Simulation summary

Q: What does GGA-PBE give for ReO3-type WO₃?
A: The energy relative to the Im-3 structure is 0.44 meV/atom.